trigonal VMo$_{2}$ (P-3m1, trigonal) was studied in MS0, where its V/N equals 14.8 Å³/atom. Within PBEsol, cubic La$_{3}$Au$_{3}$Bi$_{4}$ (I-43d, cubic) is found to have a V/N of 27.0 Å³/atom. Within r²SCAN+rVV10, trigonal HfRuBr$_{6}$ (P-31m, trigonal) is found to have a stiffness matrix element C33 of 68.63 GPa, a stiffness matrix element C44 of 6.63 GPa and a ν$_{H}$ of 0.248. Within HSE06, rhombohedral K$_{3}$TaSeTe$_{3}$ (R3m, rhombohedral) (-1% uniaxial strain along [0001]) is found to have an a of 12.34 Å, a unit-cell edge length c of 7.024 Å, a crystal density of 4.085 g/cm^3, a nearest-neighbor distance averaged over all atoms of 2.810 Å, a minimum first-shell distance around Se of 2.356 Å and a maximum distance from Se to its first-shell neighbors of 2.356 Å. Within MACE-MPA-0 (machine-learned potential), tetragonal Ca$_{3}$GeSe$_{4}$ (P4/mmm, tetragonal) is found to have a formation energy of -1.57 eV per atom. GeTi4C4Sn (I-4) was studied in r²SCAN, where its calculated band gap equals 0.67 eV. triclinic MgGa$_{2}$SSe$_{3}$ (P1, triclinic) was studied in HSE06, where its a equals 5.682 Å, its b-axis lattice constant equals 5.739 Å, its unit-cell edge length c equals 6.661 Å, its crystal density equals 4.130 g/cm^3, its nearest-neighbor distance averaged over all atoms equals 2.371 Å and its maximum distance from Ga to its first-shell neighbors equals 2.421 Å. rhombohedral carbon dioxide (R-3c, rhombohedral) (at 1 GPa) was studied in rVV10, where its calculated band gap equals 6.37 eV.